Within a mean-field microkinetic model on rev-vdW-DF2 (worse than guessing on published processes), thermal-mode ALD Ru on Ru(0001) (precursor: Ru(CH₂CHCHCH₂)(CO)₃, co-reactant: H₂) (doses: 10 Pa for 2 s then 100 Pa for 10 s, with 5 s purges) (remark: this model missed its lab check; the precursor already loosens a ligand as it lands; the model has no sink for the precursor's carbon, so any that stays limits growth; self-limited growth, with solid C favoured) is found to have a net areal density of Ru atoms added per cycle at 400 °C of 1.9 atoms/nm².